[HSE06] α-Al2O3 (R-3c), interstitial Ta, charge 0, spin 1/2, about C1 symmetry, nucleus: O with 4 Al at 1.85 to 2.09 Å, 3.16 Å from the atom with the most spin: principal ¹⁷O hyperfine value (smallest in size) = -21.1 MHz, principal ¹⁷O hyperfine value (middle in size) = -21.4 MHz, principal ¹⁷O hyperfine value (largest in size) = -28.2 MHz, core-polarization part of the isotropic ¹⁷O hyperfine coupling = 1.19 MHz